First-principles data

| crystal | space group | system | functional | remark | result | lab value |
|---|---|---|---|---|---|---|
| SnSi7Ge8 | Cm | +2.4% (100) biaxial strain | GFN1-xTB (tight binding) | - | hole effective mass (harmonic mean over directions) 0.231 m0; strain energy 12.06 meV atom⁻¹; mean in-plane stress σ∥ (positive = tensile) 3.257 GPa | - |
| La4O4SSe | P2/m | +3.6% biaxial strain in the (001) plane | PBE | - | hole effective mass (harmonic mean over directions) 1.061 m0; strain energy 24.90 meV atom⁻¹; mean in-plane stress σ∥ (positive = tensile) 5.124 GPa | - |
| defect chalcopyrite ZnGa2S4 | I-4 | -1% uniaxial strain along [100] | GLLB-SC | - | hole effective mass (harmonic mean over directions) 0.668 m0 | - |
| Hf2LaKO6 | Amm2 | under an applied pressure of 8 GPa | mBJ | doubtful | hole effective mass (harmonic mean over directions) 1.918 m0 | - |
| MoWSe4 | P-6m2 | - | LDA | - | hole effective mass (harmonic mean over directions) 0.891 m0 | - |
| cubic lead titanate | Pm-3m | - | r2SCAN | - | hole effective mass (harmonic mean over directions) 0.452 m0; modulus of rigidity (Hill average) 103.0 GPa; Young's modulus E in the Hill approximation 262.3 GPa; C11 320.2 GPa; C12 128.4 GPa | C11 234 GPa (cubic paraelectric, 783 K); PbTiO3 (P4mm): Young's modulus 81 GPa (298 K) |
| ScPb2TaO6 | Pmm2 | - | PBE | doubtful | hole effective mass (harmonic mean over directions) 0.577 m0 | - |
| SnSiO4 | C2 | under biaxial strain of +3% in the (010) plane, other dimensions fixed | LDA | doubtful | hole effective mass (harmonic mean over directions) 5.896 m0 | - |
| Ti3SiO8 | C2/m | - | optB88-vdW | - | hole effective mass (harmonic mean over directions) 2.235 m0 | - |
| HgCl | I4/mmm | +2% biaxial strain in the (100) plane | LDA | doubtful | hole effective mass (harmonic mean over directions) 0.699 m0 | - |
| Sn2LaKO6 | P4/mmm | uniaxial strain ε = +1% along [001] | PBE+D3(BJ) | doubtful | hole effective mass (harmonic mean over directions) 1.931 m0 | - |
| Y2La4O9 | C2/m | under biaxial strain of -2.25% in the (001) plane, other dimensions fixed | PBE | - | hole effective mass (harmonic mean over directions) 1.618 m0 | - |
| In2Zn2CdO6 | R3m | - | PBE | - | hole effective mass (harmonic mean over directions) 0.999 m0 | - |
| Al5PAs2Sb2 | Cm | [001] axis strained by +2.4%, remaining dimensions unchanged | PBE | doubtful | hole effective mass (harmonic mean over directions) 0.340 m0 | - |
| Al5ScN6 | C2/m | - | mBJ | - | hole effective mass (harmonic mean over directions) 0.615 m0 | - |
| O3-lithium cobalt oxide | - | - | GLLB-SC | - | hole effective mass (harmonic mean over directions) 3.528 m0 | - |
| TiHf3O8 | C222 | - | PBEsol | doubtful | hole effective mass (harmonic mean over directions) 2.818 m0 | - |
| Ga2InB2As5 | I-4m2 | - | PBEsol | doubtful: the gap is so narrow that the bands may be inverted | hole effective mass (harmonic mean over directions) 0.089 m0 | - |
| MoW3S7Te | - | sheet, biaxial in-plane strain ε = -2.4% | r2SCAN | doubtful | hole effective mass (harmonic mean over directions) 8.470 m0 | - |
| NbLaBa2S6 | C2/m | - | WC | - | hole effective mass (harmonic mean over directions) 1.363 m0 | - |
| SiGe | P2_1/m | -1% (001) biaxial strain | PBEsol | doubtful: the gap is so narrow that the bands may be inverted | hole effective mass (harmonic mean over directions) 0.153 m0 | - |
| scheelite-type NaO4I | I41/a | +1.5% biaxial strain in the (001) plane | PBE | doubtful | hole effective mass (harmonic mean over directions) 4.911 m0 | - |
| PtNa2H4 | I4/mmm | -3% (100) biaxial strain | PBE | doubtful | hole effective mass (harmonic mean over directions) 1.996 m0 | - |
| ScK3Cl6 | Fm-3m | - | SCAN | doubtful | hole effective mass (harmonic mean over directions) 2.175 m0 | - |
| La2I3Br3 | P-6 | -3% (11-20) biaxial strain | PBEsol | - | hole effective mass (harmonic mean over directions) 0.639 m0; strain energy 10.12 meV atom⁻¹; mean in-plane stress σ∥ (positive = tensile) -1.542 GPa | - |
| Ge3Si3N8 | P-6 | uniaxial strain ε = +1% along [0001] | PBE+D3(BJ) | - | hole effective mass (harmonic mean over directions) 1.298 m0 | - |
| PdNaKH4 | I-4m2 | - | LDA | doubtful | hole effective mass (harmonic mean over directions) 2.972 m0 | - |
| Mo3WO12 | Pm | under biaxial strain of +4.5% in the (001) plane, other dimensions fixed | rev-vdW-DF2 | - | hole effective mass (harmonic mean over directions) 2.184 m0; strain energy 36.47 meV atom⁻¹; mean in-plane stress σ∥ (positive = tensile) 8.930 GPa | - |
| ZrSi2O6 | C222 | at 4 GPa | BLYP | doubtful | hole effective mass (harmonic mean over directions) 1.843 m0 | - |
| Al3InP4 | P-43m | +0.5% biaxial strain in the (001) plane | GLLB-SC | - | hole effective mass (harmonic mean over directions) 0.389 m0 | - |
| Al2O3 | R-3 | -1% uniaxial strain along [0001] | PBE+D3(BJ) | doubtful | hole effective mass (harmonic mean over directions) 1.596 m0 | - |
| Ga2Sc2YN5 | Imm2 | uniaxial strain ε = +1.6% along [001] | LDA | - | hole effective mass (harmonic mean over directions) 0.433 m0; strain energy 2.458 meV atom⁻¹; σ (uniaxial, tension positive) 4.190 GPa | - |